Computed values

Formula  Symmetry  System  Method  Result  experimental value
Cr₄BC  I422, No. 97  -  AM05  density of states within about 0.2 eV of the Fermi level 0.843 states/eV per atom  -
Rh2O3(III)-type In₂O₃  -  -  DFT-PBEsol  calculated band gap 1.03 eV  In2O3 (Ia-3): optical gap = 3.75 eV (direct, undoped)
C₁₀H₈Cl₂CuI₂N₂  P-1, No. 2  uniaxially strained by +1% along [100]  r2SCAN-L  net moment 0.04 μB/atom  -
Be₃Cd₂Se₅  I-4m2, No. 119  -  DFT-r2SCAN  volume 21.4 Å³/atom  -